adsorbed Ni monomer on Cu(111) stretched biaxially by 1.5%
functional: DFT-PBEsol
remark: not checked against measurements
Ed (hopping, easiest direction): 0.056 eV

a single Cu adatom on Ru(0001) with Si in a quarter of its top layer
functional: DFT-PBEsol
remark: not checked against measurements; the added element's arrangement is assumed
Ed (hopping, easiest direction): 0.197 eV